Q: What does r²SCAN+U+rVV10 give for potassium lead manganese bromide (KPbMnBr6) (P-31c, trigonal)?
A: The site moments (Pb) is -0.16 μB, the site moments (Mn) is 4.55 μB and the site moments (Br) is -0.08 μB.

Task: estimate the r²SCAN+U result for thallium magnesium vanadium fluoride (Tl2MgVF6) (Fm-3m, cubic).
Answer: site moments (V) 2.30 μB

Q: What does r²SCAN+rVV10 give for K2PaPuSe4 (P2/m)?
A: The site moments (Pa) is 1.23 μB and the site moments (Pu) is 5.10 μB.

Q: What does r²SCAN+rVV10 give for Cs2PuO2Cl4 (C2/m, monoclinic)?
A: The site moments (Pu) is 1.63 μB and the site moments (O) is -0.10 μB.

Q: What does r²SCAN+U+rVV10 give for CuSiF6·4H2O (P21/c)?
A: The site moments (Cu) is 0.78 μB.

Q: What does r²SCAN give for Tl2Cu3RuF12 (C2/m)?
A: The site moments (Ru) is 1.18 μB.

Q: What does r²SCAN+rVV10 give for K3GdI6 (C2)?
A: The site moments (Gd) is 7.01 μB.

Q: What does r²SCAN give for Ba3Co4Sn16 (I4/mmm)?
A: The site moments (Co) is 0.33 μB.

Q: What does r²SCAN give for Cu2MnGa intermetallic (Fm-3m, cubic)?
A: The site moments (Cu) is 0.04 μB, the site moments (Mn) is 3.80 μB and the site moments (Ga) is -0.06 μB.

Q: What does r²SCAN give for chromium manganese boride (CrMnB4) (P6/mmm, hexagonal)?
A: The site moments (Cr) is -2.17 μB and the site moments (Mn) is 2.88 μB.

Q: What does r²SCAN+U+rVV10 give for Na2PbMnBr8 (P2/m)?
A: The site moments (Pb) is -0.10 μB and the site moments (Mn) is 4.01 μB.

Q: What does r²SCAN+U give for rubidium sodium cerium chloride (Rb2NaCeCl6) (Fm-3m, cubic)?
A: The site moments (Ce) is 0.99 μB.

Q: What does r²SCAN give for rubidium mercury plutonium oxide (Rb2HgPuO6) (C2/m, monoclinic)?
A: The site moments (Hg) is 0.05 μB and the site moments (Pu) is 1.08 μB.

Q: What does r²SCAN+U give for RbSrMnO4 (P212121)?
A: The site moments (Mn) is 1.54 μB.

Task: estimate the r²SCAN result for potassium lithium ruthenium fluoride (K3Li2RuF9) (P-3m1, trigonal).
Answer: site moments (Ru) 1.18 μB

Q: What does r²SCAN give for CsNp(SO4)2 (P21/c)?
A: The site moments (Np) is 3.55 μB.

Q: What does r²SCAN give for lanthanum nickel silicide (La2Ni9Si) (Cmmm, orthorhombic)?
A: The site moments (La) is -0.03 μB.

Task: estimate the r²SCAN result for CaMg2Ni9 intermetallic (R-3m, rhombohedral).
Answer: site moments (Ca) -0.04 μB

Q: What does r²SCAN give for Tl3ReClF6 (P4/mbm, tetragonal)?
A: The site moments (Re) is 1.48 μB.

Task: estimate the r²SCAN result for lithium uranium vanadium sulfide (Li3UV2S6) (C2/m, monoclinic).
Answer: site moments (U) 1.76 μB and site moments (V) 2.20 μB

Q: What does r²SCAN+U+rVV10 give for silver tungsten chloride (Ag3WCl8) (C222, orthorhombic)?
A: The site moments (W) is 0.64 μB.

Task: estimate the r²SCAN+U result for actinium aluminum chromium oxide (AcAl2CrO6) (C2/c, monoclinic).
Answer: site moments (Cr) 2.47 μB

Q: What does r²SCAN give for Ni2In-type MnFeGe (P63/mmc)?
A: The site moments (Mn) is 3.18 μB, the site moments (Fe) is 2.64 μB and the site moments (Ge) is -0.12 μB.

Task: estimate the r²SCAN result for Sc2FePt intermetallic (P4/mmm, tetragonal).
Answer: site moments (Sc) -0.30 μB, site moments (Fe) 2.49 μB and site moments (Pt) 0.04 μB